Calculations on As4In5P [P21] with r²SCAN+rVV10 yield an energy of formation of -0.35 eV per atom.